First-principles data

AlHf2Mo (P4/mmm, no. 123) was studied in r²SCAN, where its volume equals 18.6 A^3/atom.